Calculated properties

α-cristobalite SiO2(101) with 4.9 single silanols per nm², band of the O-H stretch of OH bonded to Hf and Si (one mode per cell) at the reacting site after the step La-O-H* + HfCl4 → La-O-HfCl3* + HCl (earlier: LaCp3 binds at O-H and loses Cp as CpH, then H2O replaces the grafted group's Cp with OH, releasing CpH (twice)), 1.6 nm² cell by rev-vdW-DF2 (remark: such values missed their lab check in r2SCAN+rVV10; the product may have lower forms) => harmonic wavenumber 3511 cm-1
tetragonal tin monoxide, pair made of O-site F and the H interstitial, charge 0, C2 but nearly C2v symmetry, local vibrational mode: the 3rd highest of 3 by HSE06 at r2SCAN's lattice => harmonic wavenumber 622 cm-1